With ωB97X-D3(BJ), we obtain for gaseous MgCpPh (name: (cyclopentadienyl)(phenyl)magnesium) a q_Hirshfeld(Mg) of 0.54 e, a cyclopentadienyl Hirshfeld charge q(Cp) of -0.20 e and a q_Hirshfeld(C6H5) of -0.34 e.